Computed values

SiC [P63/mmc] was studied in PET-MAD-S 1.6 (machine-learned potential), where its energy relative to the P63mc structure equals 886.3 meV/atom. C1 Sn1 [P6̄m2] was studied in LDA (remark: doubtful: it includes the strain energy of another functional's geometry), where its energy relative to the P63mc structure equals 802.6 meV/atom. S1 Zn1 [P6₃/mmc] was studied in r2SCAN, where its energy relative to the P63mc structure equals 339.5 meV/atom.